compound	symmetry	system	theory	result
CsCl-type TaMo	-	-	revTPSS	near-Fermi-level density of states (DOS, window half-width ≈ 0.2 eV) 0.605 states/eV per atom
Mg₂Sb (magnesium antimonide)	Fm3̄m	lattice parameters set to Mg₂Pb values	revPBE+D3(BJ)	near-Fermi-level density of states (DOS, window half-width ≈ 0.2 eV) 0.646 states/eV per atom; avg. Fermi velocity vF 7.932 10⁵ m/s
Ta2W3CN4	Amm2	-0.5% uniaxial strain along [001]	PBEsol	near-Fermi-level density of states (DOS, window half-width ≈ 0.2 eV) 0.326 states/eV per atom; E_strain 0.489 meV per atom; uniaxial stress (tension positive) -3.038 GPa
CaBe2Ge2-type LaNi₂As₂	-	-3.6% biaxial (001) strain at constant perpendicular cell length	PBE	near-Fermi-level density of states (DOS, window half-width ≈ 0.2 eV) 0.442 states/eV per atom; ⟨σ∥⟩ (tension positive) -10.92 GPa
CrP (chromium phosphide)	P6₃/mmc	-	WC	near-Fermi-level density of states (DOS, window half-width ≈ 0.2 eV) 0.627 states/eV per atom; avg. Fermi velocity vF 3.495 10⁵ m/s
Pd₅NiGe₃ (palladium nickel germanide)	Amm2	-	revTPSS	near-Fermi-level density of states (DOS, window half-width ≈ 0.2 eV) 0.227 states/eV per atom
ZnGeN2	P-6m2	-	PBE+D3(BJ)	near-Fermi-level density of states (DOS, window half-width ≈ 0.2 eV) 0.387 states/eV per atom
FeCdIn₈ intermetallic	C222	[010]–[100] shear strain: +1.8%	PBEsol	near-Fermi-level density of states (DOS, window half-width ≈ 0.2 eV) 0.569 states/eV per atom; spin polarisation of the electronic states near the Fermi level -29.05 %; largest local spin magnetic moment μ_spin 1.753 Bohr magnetons; E_strain 0.360 meV per atom; tangential stress 0.228 GPa